* AuCaSrAs (space group F-43m, #216): LDA formation energy from the elements -0.99 eV per atom
* Zr2La2O5Te2 (space group I4/mmm, #139): MACE-MPA-0+D3(BJ) (machine-learned potential) (remark: doubtful: it relaxed to a cell whose proportions differ from the given one's by over 8%) formation energy from the elements -2.97 eV per atom
* Pt3TeSe5 (space group R3): HSE06+D3(BJ) formation energy from the elements -0.47 eV per atom
* Ga3NPSb (space group P3m1, #156): PET-MAD-S 1.6 (machine-learned potential) formation energy from the elements -0.08 eV per atom